Calculated properties

When the ligand transfer F* + SOCl2 → Cl* + SOFCl, which hands Cl to a top Zn atom (originally bonded to 5 F) on ZnF2(110) (1.65 nm² cell) is calculated with r2SCAN+rVV10, the product-state length of the new Cl-Zn bond is 2.65 Å.